First-principles data

| Compound | System | Functional | Remark | Bond strength (BDE, 0 K) [eV] |
|---|---|---|---|---|
| the gas-phase dissociation Ta(NtBu)H2 → TaH2 + NtBu | - | PBE0-D3(BJ)//ωB97X-D3(BJ) | not checked against measurements; a ground state's spin is unsure | 6.23 |
| VOBr → VO + Br (gas phase) | - | ωB97M-V//ωB97X-D3(BJ) | not checked against measurements | 3.83 |
| HfO<sub>2</sub> → HfO + O (gas phase) | - | ωB97M-V//ωB97X-D3(BJ) | not checked against measurements | 5.28 |
| NbOBr<sub>2</sub> → NbBr<sub>2</sub> + O (gas phase) | - | ωB97M-V//ωB97X-D3(BJ) | not checked against measurements | 7.24 |
| Cu(OAc)<sub>2</sub> → Cu(OAc) + OAc (gas phase) | - | ωB97M-V//ωB97X-D3(BJ) | not checked against measurements | 3.61 |
| gas-phase dissociation SnMe3(SiMe3) → SnMe2(SiMe3) + CH3 | - | ωB97M-V//ωB97X-D3(BJ) | not checked against measurements | 2.89 |
| gas-phase dissociation InMePh → InMe + Ph | - | PBE0-D3(BJ)//ωB97X-D3(BJ) | not checked against measurements | 1.53 |
| the gas-phase dissociation Mo(C6H6)(CO) → Mo(CO) + C6H6 | - | B2GP-PLYP-D3(BJ)//ωB97X-D3(BJ) | not checked against measurements | 3.26 |
| gas-phase dissociation InMe2(dmae) → InMe(dmae) + CH3 | dmae: 2-dimethylaminoethoxo | PBE0-D3(BJ)//ωB97X-D3(BJ) | not checked against measurements | 2.66 |
| gas-phase dissociation WO2Me2 → WO2Me + CH3 | - | r2SCAN-D4//ωB97X-D3(BJ) | not checked against measurements | 3.41 |
| the gas-phase dissociation PtI3 → PtI2 + I | - | PBE0-D3(BJ)//ωB97X-D3(BJ) | not checked against measurements; includes a large, rough spin-orbit shift | 1.42 |
| the gas-phase dissociation TaCl5(py) → TaCl4(py) + Cl | py: pyridine | ωB97M-V//ωB97X-D3(BJ) | not checked against measurements | 3.61 |
| the gas-phase dissociation ZnMe(SiCl3) → Zn(SiCl3) + CH3 | - | B2GP-PLYP-D3(BJ)//ωB97X-D3(BJ) | not checked against measurements | 2.96 |
| gas-phase dissociation AlH(vinyl) → AlH + C2H3 | - | r2SCAN-D4//ωB97X-D3(BJ) | not checked against measurements | 2.45 |
| gas-phase dissociation IrMe(CO)3 → IrMe(CO)2 + CO | - | ωB97M-V//ωB97X-D3(BJ) | not checked against measurements | 1.82 |
| the gas-phase dissociation FeF2(CO)3 → FeF(CO)3 + F | - | r2SCAN-D4//ωB97X-D3(BJ) | not checked against measurements; a ground state's spin is unsure | 3.29 |